{"formula": "nickel monoaluminide (NiAl)", "sg": "Pm-3m, No. 221", "case": "randomly distributed substitutional In on Al sites, 25.0 per 100 lattice sites, or 50% of the Al sites", "xc": "r²SCAN on PBEsol geometries", "approximate relative contribution of nickel to the PDOS at EF [%]": 81, "approximate relative contribution of aluminum to the PDOS at EF [%]": 4, "approximate relative contribution of indium to the PDOS at EF [%]": 16}